According to r²SCAN+rVV10, ZrRuSb in F-43m, no. 216 has a surface energy of the most stable facet and termination of 0.75 J m-2 and a WF of the most easily formed facet in its most stable termination of 4.13 eV.
According to r2SCAN, TiTa2B2 in P4/mbm, no. 127 has a surface energy of the most stable facet and termination of 2.65 J m-2.